DFT results

Formula, Case, Method, Remark, "Most negative segregation energy among the sites, from the most stable site in bulk Mo (negative = attractive) [eV]"
Ta-doped Σ7 (321)[-111] symmetric tilt grain boundary of bcc Mo, solute coverage 1.08 atoms/nm², GGA-PBEsol, the same calculation in r2SCAN missed its lab check, -0.18